Calculated properties

Compound	Space group	System	Functional	Remark	Result
h-boron nitride	P6_3/mmc	defect pair of a vacant nitrogen site and a carbon atom occupying a boron lattice site, at the measured lattice, charge -1, spin 1/2, about C1 symmetry, nucleus: N with 2 B at 1.47 to 1.56 Å and 1 C at 1.60 Å, 1.6 Å from the atom with the most spin	HSE	this charge is never the stable one	integrated p spin density inside the atomic PAW sphere 0.022 electrons
Pt2Al3	P-3m1	free-standing (10-10) nanofilm (thickness 2.99 nm), atomic layers: 25, termination: Al on both faces	RPBE on rescaled r²SCAN geometries	this method missed its lab check on elements' work functions	workfunction ϕ 3.84 eV